{"formula": "SnTe", "sg": "R3m", "case": "electrons", "xc": "r2SCAN with spin–orbit coupling", "remark": "The undoped crystal's own electrons and holes change the coefficient by 10 μV/K or more up to 10¹⁸ per cm³ at 300 K, up to 10¹⁹ at 600 K and up to 10²⁰ at 900 K, and the second set's often at heavier doping and lower temperature too. Those values, of which some even have their sign reversed, hang on the gap, and on giving electrons and holes the same relaxation time. r2SCAN usually makes a gap too narrow. HSE06 gives these bands a gap of 0.23 eV", "Seebeck coefficient at 900 K and a carrier concentration of 1e+19 cm⁻³ [uV/K]": -21, "Seebeck coefficient at 900 K and a carrier concentration of 1e+20 cm⁻³ [uV/K]": -237, "Seebeck coefficient at 900 K and a carrier concentration of 1e+21 cm⁻³ [uV/K]": -163}
{"formula": "perovskite LiNiH3", "case": "n-type conduction", "xc": "HSE06 with spin–orbit coupling", "Seebeck coefficient at 900 K and a carrier concentration of 1e+18 cm⁻³ [uV/K]": -4, "Seebeck coefficient at 900 K and a carrier concentration of 1e+19 cm⁻³ [uV/K]": -4, "Seebeck coefficient at 900 K and a carrier concentration of 1e+20 cm⁻³ [uV/K]": -4, "Seebeck coefficient at 900 K and a carrier concentration of 1e+21 cm⁻³ [uV/K]": -4}